Crystal; Space group; Method; Result
RbLa2CuS6; #12; DFT-HSE06; calculated smallest direct gap 1.71 eV
KNpTe2; #166; DFT-PBE; calculated band-gap energy 0.0 eV